When Rb2BiTaO6 (Fm-3m) is calculated with HSE06, the theoretical band gap is 1.96 eV.